{"formula": "methylated amorphous SiO2 (a model of SiOCH), with 2.8 Si-CH3 and 1.4 OH per nm²", "case": "reaction O-H* + butanal → O-(butanal·H)*, 1.45 nm² cell", "xc": "r2SCAN+rVV10", "remark": "one patch of a glass that a learned potential made; the slab may have a lower form", "H–O separation at the saddle point for the bond that forms [Å]": 1.01, "C–O separation at the saddle point for the bond that forms [Å]": 2.22, "dTS(O–H) of the bond cleaved in the reaction [Å]": 1.73, "lower bound on the magnitude of the imaginary vibrational frequency at the transition state [cm-1]": 365, "ΔE_ZPE of the transition state with respect to the isolated reactants [eV]": 0.07}
{"formula": "the gas-phase reaction SiCl3(CH2CH2CH3) + cyclo[OSiH2OSiH2OSiH2] → SiCl2(CH2CH2CH3)(OSiH2OSiH2OSiH2Cl)", "case": "second reactant: a molecular model of a siloxane ring of three Si; surface modeled: silica", "xc": "PW6B95-D3(BJ)//ωB97X-D3(BJ)", "remark": "not checked against measurements; part of the path wasn't followed, so the barrier may be higher", "Δ‡H at 298 K (singlet PES, referenced to separated reactants) [kJ mol⁻¹]": 106.4}
{"formula": "an isolated pair of neutral Ga and W atoms", "case": "lowest electronic state found, relative to the separate atoms", "xc": "scalar-relativistic Hartree-Fock", "remark": "not checked against measurements", "interatomic potential at 0.35 Å [eV]": 7994.5, "interatomic potential at 0.4 Å [eV]": 5402.7, "interatomic potential at 0.45 Å [eV]": 3786.7, "interatomic potential at 0.5 Å [eV]": 2723.0, "interatomic potential at 0.6 Å [eV]": 1448.5, "interatomic potential at 0.7 Å [eV]": 789.4}
{"formula": "gaseous SnCl2(OH)", "case": "name: dichloro(hydroxo)tin", "xc": "binary-encounter-Bethe (BEB) theory on Hartree-Fock orbitals with an ωB97M-V threshold", "remark": "not checked against measurements", "total electron-impact ionization cross section at the peak [Å²]": 11.0, "electron ionization (EI) cross-section peak energy [eV]": 72}
{"formula": "the gas-phase dissociative electron attachment e⁻ + Pt(CO)2(NH3) → Pt(CO)(NH3)⁻ + CO", "xc": "PBE0-D3(BJ)//ωB97X-D3(BJ)", "remark": "not checked against measurements", "thermochemical threshold Eth(0 K) [eV]": 0.30}
{"formula": "non-crystalline InGaZnO4", "case": "In atom (bonded to 5 O and 1 H; to 6 O without the defect; 1.98 Å from the defect) at an O vacancy holding one H (charge +1; as H on metal; the missing O was bonded to 3 In and 1 Ga; nearest metals In at 2.2 Å, Ga at 2.3 Å, In at 2.3 Å, In at 2.7 Å and Ga at 3.6 Å)", "xc": "r²SCAN", "remark": "not checked against measurements; a learned potential made the glass; without the cell's charged background, about 0.2 eV higher per unit of positive charge; with the core hole its sign may differ", "initial-state In 1s binding energy relative to the average for indium in the defect-free film [eV]": -0.10, "initial-state In 1s core-level binding energy shift relative to the same atom in the defect-free structure [eV]": 0.20}
{"formula": "non-crystalline In2O3", "case": "O atom (bonded to 4 In at 2.05 to 2.42 Å), defect-free, quenched sample 1", "xc": "HSE06 on r2SCAN geometries", "remark": "such values missed their lab check; a learned potential made the glass", "¹⁷O C_Q [MHz]": 1.69}
{"formula": "Cu(111) (clean surface)", "case": "surface Cu atom (bonded to 9 Cu, and to Cl of the adsorbate; 0.1 Å above the adsorbate-free surface's top heavy atom; one of 6 alike) beside reacted InCl3 (split into ClIn (on Cu) and 2 × Cl (on Cu)), coverage 1.14 per nm²", "xc": "RPBE ΔSCF on r2SCAN+rVV10 geometries", "remark": "its lab check passed, but had no case like this; other products may be lower", "Cu 2p3/2 binding energy (referenced to the Fermi level, calibrated to one measured line) [eV]": 932.56, "Cu 2p3/2 relative binding energy (substrate line set to zero) [eV]": -0.25}